| formula | system | theory | remark | quadrupole coupling C_Q of ¹⁷O [MHz] |
|---|---|---|---|---|
| amorphous In-Ga-O with In:Ga = 3:1 | O atom (bonded to 3 In and 1 Ga; 3.40 Å from the defect) at interstitial H (charge +1; as a hydroxyl; nearest metals In at 2.7 Å, In at 2.7 Å, In at 2.8 Å, Ga at 3.1 Å and In at 3.5 Å) | LAK on r2SCAN geometries | such values missed their lab check; a learned potential made the glass | 2.52 |
| amorphous InGaZnO4 (cooled at 3 K/ps) | O atom (bonded to 3 In and 1 Ga; 2.52 Å from the defect) at an O vacancy with one H 2.1 Å away (charge -1; as H on metal; the missing O was bonded to 2 In, 1 Ga and 1 Zn; the metals nearest to the vacant site are In at 1.3 Å, In at 2.1 Å, Ga at 2.3 Å, Zn at 2.7 Å and Ga at 3.4 Å) | HSE06 on r2SCAN geometries | such values missed their lab check; a learned potential made the glass; metals trap two of the electrons, and in HSE06 such forms are almost never as stable as charge +1 | -3.30 |
| amorphous Ga2O3 | O atom (bonded to 3 Ga; 2.85 Å from the defect) at interstitial H (charge -1; as a hydroxyl; nearest metals Ga at 2.4 Å, Ga at 2.6 Å, Ga at 2.6 Å, Ga at 2.7 Å and Ga at 2.8 Å) | HSE06 on r2SCAN geometries | such values missed their lab check; a learned potential made the glass; metals trap two of the electrons; includes a lasting rearrangement of the glass | 5.19 |
| amorphous In-Ga oxide (In:Ga = 1:1) | O atom (bonded to 2 In and 2 Ga; 3.66 Å from the defect) at an O vacancy holding one H (charge +1; as H on metal; the missing O was bonded to 2 In and 2 Ga; nearest metals Ga at 1.6 Å, In at 2.2 Å, In at 2.3 Å, Ga at 2.6 Å and Ga at 3.6 Å) | HSE06 on r2SCAN geometries | such values missed their lab check; a learned potential made the glass | -2.37 |